Simulation summary

| formula | space group | case | functional | remark | result |
|---|---|---|---|---|---|
| molybdenum | - | at the r2SCAN equilibrium geometry | LAK | - | ballistic-limit conductance per cross-sectional area, current crossing the (001) plane 1.19 ×10¹⁵ S/m²; ballistic-limit conductance per cross-sectional area, current crossing the (110) plane 1.11 ×10¹⁵ S/m²; ballistic-limit conductance per cross-sectional area, current crossing the (111) plane 1.16 ×10¹⁵ S/m² |
| Bi2GaLa | P6/mmm | at the r2SCAN equilibrium geometry | LAK | without dispersion, so weakly bound layers or chains may lie too far apart | ballistic-limit conductance per cross-sectional area, current crossing the (0001) plane 0.338 ×10¹⁵ S/m²; ballistic-limit conductance per cross-sectional area, current crossing the (10-10) plane 0.174 ×10¹⁵ S/m²; ballistic-limit conductance per cross-sectional area, current crossing the (11-20) plane 0.172 ×10¹⁵ S/m²; ballistic-limit conductance per cross-sectional area, current crossing the (10-11) plane 0.321 ×10¹⁵ S/m² |